Computed values

## orthorhombic Ag2BaS4Sn (space group I222, no. 23)
r²SCAN+rVV10 results
remark: without LO-TO splitting
maximum zone-center phonon frequency (no LO-TO splitting): 353 cm^-1

## tetragonal Ca5SSe4 (space group I-4m2, no. 119)
HSEsol results
remark: without LO-TO splitting
maximum zone-center phonon frequency (no LO-TO splitting): 291 cm^-1

## BaAuO2 (space group C2/m)
r²SCANh results
remark: without LO-TO splitting
maximum zone-center phonon frequency (no LO-TO splitting): 619 cm^-1

## trigonal BaTa2O6 (barium metatantalate) (space group P-31m, no. 162)
DFT-HSE06 results
remark: without LO-TO splitting
maximum zone-center phonon frequency (no LO-TO splitting): 786 cm^-1